{"compound": "bare (0001) surface of α-Al2O3", "system": "band of the rock of CH3 bonded to Si (mixed with the antisymmetric Si-C stretch of CH3 bonded to Si; the 2nd highest in wavenumber of 4 such; one mode per cell) at the reacting site after the step SiMe3Cl → SiMe3* + Cl*, lateral cell size 1.4 nm²", "method": "DFT-PBEsol", "remark": "such values missed their lab check in r2SCAN+rVV10; other bonds also changed, which the equation doesn't show; the product may have lower forms", "harmonic wavenumber [cm-1]": 770}
{"compound": "β-Si3N4(0001) surface terminated with 6.0 NH2 and 6.0 NH per nm²", "system": "band of the N-C stretch of CH3 bonded to N (mixed with the C-C stretch of CH3 bonded to C; the 3rd highest in wavenumber of 3 such; 2 modes per cell) at the reacting site after the step N-H* + Hf(NEtMe)4 → N-Hf(NEtMe)3* + HNEtMe, lateral cell size 1.5 nm²", "method": "r2SCAN+rVV10", "remark": "such values missed their lab check in r2SCAN+rVV10; the product may have lower forms", "harmonic wavenumber (intensity-weighted mean) [cm-1]": 1000}
{"compound": "diamond cubic Si", "space_group": "Fd-3m", "system": "Sn on Si's site next to interstitial C, charge -1, Cs symmetry, local vibrational mode: the 2nd highest of 4 found about its light atoms", "method": "RPBE at r2SCAN's lattice", "remark": "the defect has a further local mode, which wasn't calculated", "harmonic wavenumber (64-site cell, one k-point) [cm-1]": 826}
{"compound": "(101) surface of α-cristobalite SiO2 with 4.9 Q³ silanols/nm²", "system": "band of the symmetric C-H stretch of CH3 bonded to O (3 modes per cell) at the reacting site before the step O-Hf(OMe)3* + H2O → O-Hf(OH)(OMe)2* + MeOH (earlier: Hf(OMe)4 monomer binds at O-H and loses OMe as MeOH), lateral cell size 1.6 nm²", "method": "rev-vdW-DF2", "remark": "such values missed their lab check in r2SCAN+rVV10", "harmonic wavenumber (intensity-weighted mean) [cm-1]": 2906}
{"compound": "bare Ru(0001) surface", "system": "band of the symmetric stretch of H bonded to Ru and Si (mixed with the antisymmetric stretch of H bonded to Ru and Si; 2 modes per cell) at the reacting site before the step SiH3* → SiH2* + H* (earlier: SiH4 dissociates at its bond to H), lateral cell size 1.0 nm²", "method": "r2SCAN+rVV10", "remark": "such values missed their lab check in r2SCAN+rVV10; other bonds also changed, which the equation doesn't show", "harmonic wavenumber (intensity-weighted mean) [cm-1]": 1789, "harmonic wavenumber with D in place of H [cm-1]": 1271}
{"compound": "Mo(110) bearing 0.5 ML O at threefold hollow sites in a (2×1) arrangement", "system": "band of the up-and-down vibration of H bonded to three Mo (mixed with the in-plane vibration of H bonded to three Mo; one mode per cell) at the reacting site after the step N2H4 → NHNH2* + H* (N2H4 dissociates at a bond to H), lateral cell size 1.1 nm²", "method": "r2SCAN+rVV10", "remark": "such values missed their lab check in r2SCAN+rVV10; the product may have lower forms", "harmonic wavenumber [cm-1]": 1485, "harmonic wavenumber with D in place of H [cm-1]": 1050}
{"compound": "tungstenite (tungsten(IV) sulfide)", "space_group": "P63/mmc, hexagonal", "system": "defect pair of substitutional C on the S site and a vacancy on the S sublattice, 2H polytype, at the measured lattice, charge -1, Cs but nearly C3v symmetry, local vibrational mode: the highest of 3", "method": "DFT-HSE06", "harmonic wavenumber [cm-1]": 784}
{"compound": "2H-tungsten(IV) selenide", "space_group": "P63/mmc, hexagonal", "system": "defect pair of substitutional N on the Se site and substitutional P on the Se site, 2H polytype, at the measured lattice, charge 0, C1 symmetry, local vibrational mode: the 2nd highest of 7", "method": "DFT-PBEsol", "harmonic wavenumber [cm-1]": 585}